First-principles data

Calculations on the (101) surface of orthorhombic La$_{3}$Pd$_{5}$Si (space group Imma) (terminated by Pd over La) with r2SCAN yield a work function of 2.86 eV.

With r2SCAN, we obtain for the (11$\bar{2}$1) surface of hexagonal Y$_{3}$Mg$_{3}$AgAu$_{2}$ (space group P$\bar{6}$2m) (terminated by a half layer of MgAg over Y) a work function of 3.57 eV.

With r2SCAN+rVV10, we obtain for the (010) surface of Sc4Bi3Te (space group Cmmm) (ending in Sc2BiTe over Sc2Bi2) a work function of 3.51 eV.

Calculations on the (101) surface of tetragonal Ba$_{2}$Ir$_{3}$PdSb$_{4}$ (space group P$\bar{4}$m2) (terminated by a half layer of Ba over IrSb) with r2SCAN yield a work function of 2.60 eV.

Calculations on the (011) surface of orthorhombic NiSnTe (space group Pmn2$_{1}$) (terminated by a half layer of Te over Te and 2 Ni) with r2SCAN yield a work function of 4.77 eV.

With r2SCAN, we obtain for the (100) surface of tetragonal VW$_{2}$Mo$_{5}$ (space group I4/mmm) (terminated by a half layer of Mo over VW$_{2}$Mo) a work function of 3.57 eV.

Calculations on the (111) surface of cubic Rh$_{2}$MnGa (space group Fm$\bar{3}$m) (terminated by a half layer of Rh over Ga) with r2SCAN yield a work function of 4.61 eV.

Calculations on the (01-11) surface of TaNbC (space group P3m1) (ending in Ta over C) with r2SCAN yield a work function of 4.45 eV.